First-principles data

Crystal	Space group	System	Functional	Remark	Result
zinc-blende BeO	-	-	TDDFT on the F centre (PBE0, in an embedded cluster)	-	mean energy of the F centre's absorption band by TDDFT 5.81 eV; photon energy of the lowest part of the F centre's band by TDDFT 5.808 eV; splitting of the F centre's band by TDDFT 0.00 eV
ZrTa2Al4	#139	(301) slab	r2SCAN	-	surface energy 2.25 J/m²
SrMg9In3	C2/m	-	r2SCAN	-	shear modulus 25 GPa; Young's modulus 61 GPa
Ba5Co5O14	#164	-	r2SCAN	-	magnetic moment 0.46 μB per atom
Mn3Co2	#166	(20-25) slab	r2SCAN	-	work function 3.80 eV
Sc2Br3	#12	-	G₀W₀@r2SCAN	-	computed band gap by G0W0 1.37 eV
Sr2Pt3	Cmce	-	r2SCAN	-	bulk modulus 90 GPa
Sc2TiPt3	#123	-	PBEsol	-	density 11.94 g/cm³; energy above competing phases 62 meV/atom; states at Fermi level 0.81 per eV per atom
C2O3F2	#19	-	r2SCAN+rVV10	-	depth of the self-trapped hole's level 2.77 eV; hole self-trapping energy 1.158 eV
Sr7PdRh8Te8O48	C2	-	r2SCAN	-	formation energy -1.50 eV per atom
RuPdAl2	P4/mmm	-	r2SCAN	-	shear modulus 105 GPa; Young's modulus 267 GPa
Sc11Ru4	#225	(311) slab	r2SCAN	-	surface energy 1.56 J/m²
Bi2TiO5	Cmc21	-	HSE06	-	computed band gap 3.92 eV
LiZnInF6	P321	-	r2SCAN+rVV10	-	density 4.82 g/cm³; energy above competing phases 33 meV/atom; cohesive energy 4.09 eV/atom
Zn3(AsO4)2	P21/c	-	a fit to the RPA's screening (on r2SCAN's bands)	-	inverse range of the screening 1.37 Å⁻¹
Zn4Te3Se	#215	tellurium-site bismuth	the study of a defect (r2SCAN+rVV10, against HSE06's band edges, with one trapped carrier's self-interaction removed)	-	defect's formation energy in mid-gap, under the growth that favours it 0.91 eV
La27Ir17Ga	#1	(-111) slab	r2SCAN	-	surface energy 0.77 J/m²
MgHg3S4	#215	-	HSE06	-	volume 25.1 Å³ per atom
Fe2Ga3	#139	-	r2SCAN	-	mean energy of a set of vacancies 0.31 eV
Ge2SiSe6	#15	-	r2SCAN+rVV10	-	density 4.42 g/cm³; energy above competing phases 36 meV/atom; cohesive energy 3.57 eV/atom
K2B4O7	#2	-	r2SCAN	-	computed band gap 5.51 eV
PbLu2O2	#139	-	r2SCAN	-	volume 19.4 Å³ per atom
LiGeSbO5	#9	(110) slab	r2SCAN+rVV10	perhaps lowered by a distortion	surface energy 1.50 J/m²
Zr3GeSi	#65	(201) slab	r2SCAN	-	surface energy 2.05 J/m²